r²SCAN predicts that Li6TaNbO8 [P2] (remark: the crystal is unstable) has an oxidation limit against Li of 3.44 V, a reduction limit against Li of 1.07 V and a width of the voltage window against Li of 2.38 V.

r²SCAN predicts that Li16Nb2ON8 [R-3] has an oxidation limit against Li of 1.04 V, a reduction limit against Li of 0.00 V, a capacity for Li of the first step of oxidation of 757 mAh/g, a capacity for Li of the first step of reduction of 0 mAh/g and a width of the voltage window against Li of 1.04 V.

r²SCAN gives Li2MgCr2O8 [P-3] an oxidation limit against Li of 4.08 V, a reduction limit against Li of 3.15 V, a capacity for Li of the first step of oxidation of 99 mAh/g and a capacity for Li of the first step of reduction of 119 mAh/g.